compound	symmetry	case	method	remark	highest Γ-point phonon frequency [cm⁻¹]
CdSnSb2	I-42d	+2.4% biaxial strain in the (100) plane, other dimensions held	PET-MAD-S 1.6+D3(BJ) (machine-learned potential)	without LO-TO splitting	176
LaIn$_2$SbTe$_6$	Pm	-	rVV10	without LO-TO splitting	175
InAl2P2Sb	I-4m2	at 2 GPa	DFT (PBEsol)	without LO-TO splitting	406
GeBi$_2$SeTe$_3$	R3m	biaxially strained by +3.6% in the (11-20) plane	BEEF-vdW	without LO-TO splitting	170
SrCaNi$_2$Zn	Imm2	-	PET-OMat-S (machine-learned potential)	without LO-TO splitting	204
Mg2Si2Bi3Sb	C2	-	SevenNet-l3i5 (machine-learned potential)	without LO-TO splitting	291
Ta$_2$Nb	P4/nmm	-	GAM	without LO-TO splitting	213
NiSn$_4$	I4/mmm	-	r2SCAN meta-GGA	without LO-TO splitting	171